tetragonal (P42/nmc) Hf0.5Zr0.5O2 co-doped with 12.5 at.% Al and 6.25 at.% Mo (cation basis), cell and ions relaxed to zero stress, single Hf13Zr13Al4Mo2O64 SQS cell by r2SCAN+rVV10 (remark: not checked against measurements; the tetragonal cell is distorted, and is tetragonal only on average) => one third of the trace of the optical dielectric tensor 4.87
tetragonal Hf0.25Zr0.75O2:Ti (P42/nmc, Ti at 6.25% of cations), cell and ions relaxed to zero stress, single Zr23Hf7Ti2O64 SQS cell by PBEsol (remark: not checked against measurements; the cell is held, and may deform if free) => one third of the trace of the optical dielectric tensor 5.56